4H-silicon carbide (P63mc), Os-on-Si substitution (Os(Si)), 4H, Si(k) site, q = +1, S = 1/2, approx. Cs symmetry; DD-PBE0 on HSE06 geometries; total carbon spin population 0.21 electrons; total osmium spin population 0.63 electrons; total silicon spin population 0.16 electrons